We ran binary-encounter-Bethe (BEB) theory on Hartree-Fock orbitals with an ωB97M-V threshold on gaseous CBr2 (name: dibromomethylene) (remark: this method missed its lab check) and found that its σ_max (total electron-impact ionization) is 9.54 Å². When gaseous CF3Br (name: bromotrifluoromethane) is calculated with binary-encounter-Bethe (BEB) theory on Hartree-Fock orbitals with an ωB97M-V threshold (remark: this method missed its lab check), the σ_max (total electron-impact ionization) is 7.62 Å².